Simulation summary

Within MACE-MPA-0 (machine-learned potential), ordered Nb$_{3}$Al$_{0.5}$In$_{0.5}$ (space group Pm-3, #200) (remark: doubtful: the cell and its end members may not have kept one structure) is found to have an energy of mixing from Nb3Al and Nb3In in the Pm-3n structure of 0.334 meV/atom.